Calculated properties

amorphous In-Zn-O with In:Zn = 5:1, O atom (bonded to 4 In; 2.92 Å from the defect) at an O vacancy (charge +2; the missing O was bonded to 3 In; nearest metals In at 1.9 Å, In at 2.1 Å, In at 3.0 Å, In at 3.6 Å and In at 3.7 Å) by DFT (r2SCAN) (remark: not checked against measurements; a learned potential made the glass; includes a lasting rearrangement of the glass; without the cell's charged background, about 0.2 eV higher per unit of positive charge; with the core hole its sign may differ) => initial-state O 1s binding-energy shift (relative to its element's mean in the defect-free film) 0.05 eV, initial-state O 1s binding-energy shift (relative to the same atom without the defect) 0.00 eV
scission of surface-bound CHCHCHCHCCH into surface-bound CHCHCH and CHCCH on the Hf/N termination of HfN(100) by harmonic transition-state theory on optB88-vdW//rev-vdW-DF2 (remark: the same calculation in rev-vdW-DF2 missed its lab check on barriers) => log10 of the forward rate constant in s⁻¹ (200 °C) 0.8, log10 of the forward rate constant in s⁻¹ (300 °C) 3.1, log10 of the forward rate constant in s⁻¹ (400 °C) 4.7, log10 of the backward rate constant in s⁻¹ (300 °C, per site at unit coverages) 5.3
(111)-oriented germanium in which every top surface atom carries one H atom, etch step (*Ge)2GeF2 + HCl(g) → (*Ge)GeClF2 + *GeH (HCl breaking the Ge-Ge back bond; once the site has reacted with 1 HF), 1.25 nm² cell by rev-vdW-DF2//r²SCAN+rVV10 (remark: r2SCAN+rVV10 missed its lab check on barriers) => activation barrier (from the adsorbed state) 1.54 eV, transition-state energy (relative to the separated reactants) 1.23 eV, reverse barrier 1.35 eV
adsorbed W3 cluster on fully passivated Si(100)-(2×1) with one Si–OH and one Si–H bond per dimer and every OH on the same side of the dimer row, lowest form found, including any reaction with the surface by r²SCAN+rVV10 (remark: this method missed its lab check; may include a change of the surface itself; an atom lies within the surface; includes the cost of raising sunken adatoms to the surface; it reacts with the surface, and a lower structure may well be missing) => binding energy per atom against isolated adatoms (positive if bound) 0.45 eV
clean InAs(001)-β2(2×4), reaction SiH4(g) → SiH3* + H* (dissociative adsorption; SiH3 goes to the As atom and H to the In atom) at a threefold atom at the trench's edge and the dimer atom that it bears (bare In and bare As), 2.96 nm² cell by transition-state theory on rev-vdW-DF2//r²SCAN+rVV10 (remark: r2SCAN+rVV10 missed its lab check on barriers) => log10 of the rate of crossing the barrier in s⁻¹ (from the gas at 1 Torr, per free site, 400 °C) -4.4, log10 of the rate of crossing the barrier in s⁻¹ (from the gas at 1 Torr, per free site, 550 °C) -3.0, log10 of the rate of crossing the barrier in s⁻¹ (from the gas at 1 Torr, per free site, 700 °C) -2.0, log10 of the rate constant of crossing the barrier in s⁻¹ (from the adsorbed state, 400 °C) 2.8, log10 of the rate constant of crossing the barrier in s⁻¹ (from the adsorbed state, 550 °C) 4.4, log10 of the rate constant of crossing the barrier in s⁻¹ (from the adsorbed state, 700 °C) 5.6
wz-AlN:Mg,Zr with 8.33% Mg and 8.33% Zr as percentages of all cation sites, (0001) film at +1% biaxial strain, one quasi-random Al40Mg4Zr4N48 cell, uniform polarization reversal through the layered hexagonal structure by DFT (PBEsol) (remark: the same calculation in r2SCAN+rVV10 missed its lab check; real films switch at far lower fields) => intrinsic coercive field from the path's steepest slope (forward) 22.1 MV/cm, intrinsic coercive field from the path's steepest slope (backward) 21.8 MV/cm
atomic N adsorbed on bare 4H-SiC(11-20), coverage 0.93 per nm² by r²SCAN+rVV10 (remark: a bond of the surface opens) => deformation energy of the surface 2.33 eV, interaction energy of the deformed adsorbate and surface -6.79 eV, nonlocal dispersion term of the adsorption energy -0.09 eV, zero-point energy change on adsorption 0.11 eV, highest harmonic wavenumber of the adsorbate 1031 cm-1
zinc blende AlN with Sr on 12.5% of the cation sites and Hf on 12.5% of the cation sites, stress-free, one quasi-random Al36Sr6Hf6N48 cell by HSE06 on r²SCAN+rVV10 geometries (remark: not checked against measurements) => energy relative to the wurtzite phase 79.4 meV per formula unit
(01-12) GaF$_{3}$ at the fivefold site, reaction Ga* + 3 F* + 3 H2(g) → Ga vacancy + GaH3(g) + 3 HF(g) at a top Ga atom (originally bonded to 5 F), 2.01 nm² cell by rev-vdW-DF2//r²SCAN+rVV10 (remark: r2SCAN+rVV10 missed its lab check on which materials etch) => overall reaction energy per atom removed 5.58 eV
O vacancy decorated with 2 H near the interface of Al$_{2}$O$_{3}$ on an Ga-terminated GaAs(001) substrate, 0.1 Å into the amorphous Al2O3 from interface 1, the upper cation-terminated (001) face of GaAs against Al2O3 by DFT (r2SCAN) (remark: one site in one model; the passivant doesn't stay bonded at the defect; includes a wider rearrangement of the stack; the same calculation in HSE06 missed its lab check) => transition level above valence band of GaAs (+4/+2) 0.06 eV
short-circuited Mo(110)/wurtzite Al$_{0.67}$Sc$_{0.33}$N(0001)/Mo(110) capacitor, 8 cation planes thick, ordered alloy with zigzag chains of the rarer cation, bcc Mo strained to fit the film, abrupt single-domain model, with 1/3 N added for each outermost cation at its top interface by PBEsol on r²SCAN+rVV10 geometries (remark: not checked against measurements; an electrode reconstructed; such voltages were far off in lab checks, mostly with the wrong sign) => built-in voltage (top electron barrier minus bottom, at zero displacement field) 0.13 V
alpha-Al2O3 (space group R-3c), Zn on Al's site next to a vacancy of O, charge 0, spin 1/2, about C1 symmetry, nucleus: O with 4 Al at 1.85 to 2.01 Å, 4.01 Å from the atom with the most spin by hybrid DFT (HSE06) => net p spin on the atom (in its PAW sphere) 0.020 electrons
amorphous In-Zn oxide (In:Zn = 1:2), O atom (bonded to 4 In; 3.10 Å from the defect) at an O vacancy holding one H (charge -1; as H on metal; the missing O was bonded to 3 In and 1 Zn; nearest metals In at 2.2 Å, In at 2.2 Å, Zn at 2.3 Å, In at 2.3 Å and In at 3.1 Å) by DFT (r2SCAN) (remark: such values missed their lab check; a learned potential made the glass; it may ionize in a larger cell; metals trap two of the electrons, and in HSE06 such forms are almost never as stable as charge +1) => quadrupole coupling C_Q of ¹⁷O 4.63 MHz, field-gradient asymmetry η 0.23
Si–Si bond cleavage in SiF$_{3}$-SiH$_{3}$ (a cluster model of silicon) via acid hydrolysis with aqueous H$_{3}$O⁺, 3 further explicit waters, etchant at 1 mol/L, associative path by r²SCAN-D4/SMD//B3LYP-D4 (remark: this method missed its lab check; probably too high, as the hydronium must stay beside the bond) => Gibbs energy of the reactant complex relative to the separated reactants (25 °C) 36.1 kJ/mol, Gibbs energy of the first transition state relative to the separated reactants (Si-O forms and H transfer, 25 °C) 95.7 kJ/mol, Gibbs energy of the intermediate relative to the separated reactants (adduct, 25 °C) 59.7 kJ/mol, Gibbs energy of the second transition state relative to the separated reactants (Si-Si breaks and H transfer, 25 °C) 157.9 kJ/mol, Gibbs energy of the product complex relative to the separated reactants (25 °C) -62.2 kJ/mol
c-indium oxide, point defect Cr$_\text{In}$, charge +2, spin 1/2, on the In site with 6 O at a mean 2.19 Å, about C2 symmetry, nucleus: In with 6 O at 2.10 to 2.47 Å, 3.46 Å from the atom with the most spin, mean of 2 alike by PBEsol on HSE06 geometries (remark: the isotropic part lacks core polarization) => isotropic ¹¹⁵In hyperfine coupling a 26.6 MHz, axial ¹¹⁵In hyperfine coupling b (A∥ = a + 2b) 0.74 MHz
In-Ga-Zn oxide (amorphous, 2:1:2 metal atomic ratio), random atom, defect-free by LAK ΔSCF on r²SCAN geometries (remark: not checked against measurements; a learned potential made the glass) => core-level In 3d binding-energy shift (relative to its element's mean in the defect-free film, mean over 14 sites) 0.06 eV, core-level In 3d binding-energy shift (relative to its element's mean in the defect-free film, lowest of 14 sites) -0.42 eV, core-level In 3d binding-energy shift (relative to its element's mean in the defect-free film, highest of 14 sites) 0.46 eV, scatter (1σ) of the core-level In 3d binding-energy shift (over 14 sites) 0.24 eV, core-level In 3d binding-energy shift (relative to its element's mean in the defect-free film, mean over the 8 sites where it's bonded to 5 O) -0.04 eV, core-level In 3d binding-energy shift (relative to its element's mean in the defect-free film, mean over the 4 sites where it's bonded to 6 O) 0.12 eV
amorphous Ga-Zn oxide (Ga:Zn = 1:1), O atom (bonded to 2 Ga and 2 Zn; 3.46 Å from the defect) at an O vacancy holding one H (charge -1; as H on metal; the missing O was bonded to 2 Ga and 2 Zn; nearest metals Ga at 1.7 Å, Zn at 2.1 Å, Ga at 2.3 Å, Zn at 2.4 Å and Zn at 2.8 Å) by DFT (r2SCAN) (remark: not checked against measurements; a learned potential made the glass; it may ionize in a larger cell; metals trap two of the electrons; without the cell's charged background, about 0.2 eV higher per unit of positive charge; with the core hole its sign may differ) => initial-state O 1s binding-energy shift (relative to its element's mean in the defect-free film) 0.21 eV, initial-state O 1s binding-energy shift (relative to the same atom without the defect) -0.39 eV
InGaZnO$_{4}$ (amorphous, quench rate = 3 K/ps), Ga atom (bonded to 5 O; 3.72 Å from the defect) at interstitial H (charge -1; as a hydroxyl; nearest metals Zn at 2.5 Å, In at 2.6 Å, In at 2.7 Å, In at 2.7 Å and In at 2.7 Å) by DFT (r2SCAN) (remark: such values missed their lab check; a learned potential made the glass; metals trap two of the electrons, and in HSE06 such forms are almost never as stable as charge +1; includes a lasting rearrangement of the glass) => quadrupole coupling C_Q of ⁷¹Ga 22.7 MHz, field-gradient asymmetry η 0.20
gallium nitride (GaN), P$_\text{N}$-Ga$_\text{i}$ associate, charge +1, C1 symmetry, local vibrational mode: the 2nd highest of 4 found about its light atoms, in a phonon gap by HSE06 at r²SCAN's lattice (remark: its lab check passed, but had no case like this) => harmonic wavenumber 420 cm-1
P substituting for Al at the coincidence interface of RuAl(110) with N-terminated TiN(111), one solute atom per 1.64 nm², matched at 13:21 surface cells, rotated by 11.3°, TiN strained by 1.7% and -1.2% by DFT (r2SCAN) (remark: not checked against measurements; an idealized interface, with no sites tried inside the TiN) => segregation energy from a substitutional site in bulk RuAl (negative if bound) (most stable site) 0.03 eV
neutral-water cleavage of the Si-Si bond in Si(OH)$_{3}$-Si(OH)$_{3}$, a cluster model for silicon, in the aqueous phase, 3 further explicit waters, in pure water, associative path by PBE0-D3(BJ)/SMD//B3LYP-D4 (remark: this method missed its lab check; the change with temperature is unreliable) => log10 of the Eyring rate per bond in s⁻¹ (80 °C, in pure water) -4.8, log10 of the Eyring rate per bond in s⁻¹ (160 °C, in pure water) -3.5
intermetallic Ru$_{2}$Al$_{3}$ (space group I4/mmm), C bound to the Ru vacancy, C next to 4 Ru and 1 Al, one Al atom moved from its own site to a site of Ru by r²SCAN+rVV10 on rescaled r²SCAN geometries (remark: not checked against measurements) => binding energy of interstitial C to the vacancy (positive if they attract, without zero-point energy) 0.64 eV, binding energy of interstitial C to the vacancy (positive if they attract, with zero-point energy from r2SCAN) 0.65 eV
amorphous In-Ga-O with In:Ga = 1:2, O atom (bonded to 3 In and 1 Ga; 3.24 Å from the defect) at an O vacancy (charge +2; the missing O was bonded to 1 In and 2 Ga; nearest metals In at 2.1 Å, Ga at 2.2 Å, Ga at 2.4 Å, Ga at 3.0 Å and Ga at 3.7 Å) by DFT (r2SCAN) (remark: such values missed their lab check; a learned potential made the glass; includes a lasting rearrangement of the glass) => quadrupole coupling C_Q of ¹⁷O -2.85 MHz, field-gradient asymmetry η 0.45
amorphous In-Ga-Zn oxide (In:Ga:Zn = 5:1:6), O atom (bonded to 2 In and 1 Zn; 1.50 Å from the defect) at interstitial H (charge +1; as a hydroxyl; nearest metals In at 2.4 Å, Zn at 2.5 Å, In at 2.6 Å, In at 2.7 Å and In at 3.0 Å) by LAK on r²SCAN geometries (remark: such values missed their lab check; a learned potential made the glass) => quadrupole coupling C_Q of ¹⁷O 2.19 MHz